Calculated properties

GeSi5 (space group Fmm2) by GFN1-xTB (tight binding) -> average volume per atom 23.5 Å³ per atom